diamond cubic silicon in Fd-3m, interstitial vanadium, charge +2, 3 unpaired electrons by DFT-r2SCAN -> on-site force constant of V (in any direction) 10.1 eV/Å²
MgO in Fm-3m, V on Mg's site, neutral, 3 unpaired electrons by DFT-PBEsol -> on-site force constant of V (in any direction) 17.2 eV/Å²